{"formula": "Cs3PdO2", "sg": "#58", "xc": "r²SCAN+rVV10", "m*h,a [m0]": 4.7, "effective mass of holes in the c direction [m0]": 5.5, "b-axis hole effective mass [m0]": 16}
{"formula": "ScOF", "sg": "#92", "xc": "r²SCAN", "ab-plane hole mass [m0]": 3.5, "effective mass of holes in the c direction [m0]": 5.2}